First-principles data

formula	system	functional	remark	initial-state oxygen 1s core-electron binding energy minus its mean value in the film without defects [eV]	defect-induced initial-state shift in the O 1s binding energy of the same atom [eV]
underdense amorphous InGaZnO4 of density 4.75 g/cm³	O atom (bonded to 1 In, 2 Ga and 1 Zn; 3.90 Å from the defect) at interstitial H (charge +1; as a hydroxyl; nearest metals Zn at 2.5 Å, In at 2.6 Å, Zn at 2.6 Å, In at 2.8 Å and In at 3.0 Å)	DFT-r2SCAN	not checked against measurements; a learned potential made the glass; without the cell's charged background, about 0.2 eV higher per unit of positive charge; with the core hole its sign may differ	0.83	0.24